{"compound": "oxygen vacancy near the a-La₂O₃/a-SiO₂ interface", "system": "4-coordinated site (all La) in amorphous La₂O₃, 1.5 Å away from interface 2", "method": "HISS", "remark": "one site in one model; a metastable level in HSE06; a nearby site is lower; a lower state of another sort isn't counted; not converged with the cell's size; a lower structure may be missing; the same calculation in HSE06 missed its lab check", "Fermi level above the amorphous La₂O₃ VBM at which charge states +2 and 0 have equal formation energy [eV]": 4.04}